First-principles data

[r2SCAN] Ni solute at the hcp Ru Σ7 (0001) twist grain boundary, areal solute density 1/1.33 nm⁻² (remark: only its sign was checked against measurements): Rice-Wang change in cleavage work per impurity atom (negative when embrittling), impurity at its minimum-energy site on either cleaved surface = -0.01 eV, work of separation with solute minus that without, per area (solute at the most stable site of either fracture surface) = 0.00 J m⁻²
[PBEsol on HSE06 geometries] hexagonal GaN, B_{Ga}–Fe_{Ga} center, q = -1, S = 2, approximate C1 symmetry: integrated spin density summed over all B sites = 0.01 electrons, integrated spin density summed over all Fe sites = 3.42 electrons, integrated spin density summed over all Ga sites = 0.11 electrons, integrated spin density summed over all N sites = 0.46 electrons
[r2SCAN] a-In–Ga–Zn–O with cation ratio In:Ga:Zn = 5:1:6, O atom (bonded to 3 In and 1 Zn; 3.97 Å from the defect) at interstitial H (charge +1; as a hydroxyl; nearest metals In at 2.5 Å, In at 2.6 Å, In at 2.7 Å, Ga at 2.7 Å and Zn at 3.0 Å) (remark: not checked against measurements; a learned potential made the glass; without the cell's charged background, about 0.2 eV higher per unit of positive charge; with the core hole its sign may differ): initial-state O 1s core-level shift (CLS) from the mean O binding energy in the defect-free film = 0.29 eV, change in the atom's initial-state O 1s binding energy on introducing the defect = -0.01 eV
[B3LYP-D4/C-PCM] first TS in the aqueous-phase, H3PO4-promoted hydrolysis of the Si-O bond of SiO2 modeled as the cluster Si(OH)3-OSi(OH)2F, 3 further explicit waters, etchant at 1 mol/L, associative path; at this point: Si-O forms: Si–O distance to the leaving group = 1.642 Å, magnitude of the imaginary frequency ν‡ = 136 cm⁻¹, bond-forming Si–O distance = 2.217 Å, angle between the forming bond and the leaving-group bond = 86 degrees
[r2SCAN] non-crystalline Ga-Zn oxide of metal composition Ga:Zn = 5:1, O atom (bonded to 3 Ga and 1 Zn; to 3 Ga without the defect; 2.70 Å from the defect) at an O vacancy holding one H (charge -1; as H on metal; the missing O was bonded to 2 Ga and 1 Zn; nearest metals Ga at 1.4 Å, Ga at 1.8 Å, Zn at 2.8 Å, Ga at 3.2 Å and Ga at 3.3 Å) (remark: such values missed their lab check; a learned potential made the glass; metals trap two of the electrons): C_Q(¹⁷O) = -2.18 MHz, asymmetry parameter of the nuclear quadrupole interaction = 0.30
[DD-r²SCAN] corundum (Al2O3), Cl_{O}–Si_{Al} center, lowest-energy structure taken separately for each charge (remark: the supercell may bias an open shell's anisotropy; not checked against measurements): lowest principal value of the force dipole tensor at defect charge q = -1, Fermi level at the top of the valence band (positive when it dilates the crystal) = 23.9 eV, median eigenvalue of Pij for q = -1 and EF = Ev (positive = lattice expansion) = 39.9 eV, elastic dipole tensor, max. principal value (q = -1, EF at VBM, > 0 for expansion) = 52.1 eV
[RPBE//rev-vdW-DF2] adsorbed Si2H6 on the Si-terminated CoSi2(111) slab with a preadsorbed iPr-dad coverage of 0.7 nm⁻², 1.49 nm² cell, iPr-dad: 1,4-diisopropyl-1,4-diazabutadiene (remark: the same calculation in rev-vdW-DF2 missed its lab check on clean surfaces; the clean surface's cell may differ in width): ΔE_ads relative to the clean surface (positive = weaker adsorption) = 0.02 eV
[r2SCAN] W5Si3 (No. 140), W5Si3-type crystal, [001] shear loading on (010), cell otherwise free to relax: modulus of rigidity at low strain = 115 GPa
[rev-vdW-DF2] reaction MoO2(acac)2* → MoO2(CH3C(O)CHC(CH2)O)(acac)* + H* on Mo(321) precovered with 7.8 H per nm², 1.67 nm² cell, acac: acetylacetonate (remark: the barrier may be far too high, as the path may not begin at the reactant's lowest pose; further bonds break past the saddle): carbon-hydrogen distance in the activated complex (bond being broken) = 1.47 Å, magnitude of the imaginary vibrational wavenumber at the saddle point, slab kept rigid = 903 cm⁻¹, net Bader charge on the adsorbate in the activated complex = -3.20 e, ΔE_ZPE‡ for the forward reaction = -0.13 eV
[r2SCAN] Si (No. 227), lithium interstitial at the extrinsic Frank partial, Burgers vector 1/3⟨111⟩, line along ⟨110⟩, fault plane (111), core structure: 5/7 ring, with every atom fourfold, one defect per 15.4 Å of line (remark: this method missed its lab check): binding energy to the dislocation in charge state +1 (positive = attractive) = 0.30 eV
[PBEsol ΔSCF on r²SCAN+rVV10 geometries] clean β-Ga2O3(010) slab, surface O atom (bonded to 2 Ga, and to Al of the adsorbate; level with the adsorbate-free surface's top heavy atom) beside reacted AlEt3 (split into C4H10Al (on Ga and O) and C2H5 (on Ga)), coverage = 0.73/nm2 (remark: its lab check passed, but had no case like this; the surface is metastable, as it has a lower form; other products may be lower): O 1s BE (vs. E_vac of the adsorbate-free surface, one-point calibration to experiment) = 536.84 eV, O 1s CLS relative to the substrate component = 0.41 eV
[HSE06] O2_i molecule in a-In-Ga-Zn-O at an In:Ga:Zn atomic ratio of 3:1:2, mean over near-void sites (remark: a learned potential made the glass; not checked against measurements, and a related check on crystals missed): (0/-) level's depth below the conduction band minimum = 0.46 eV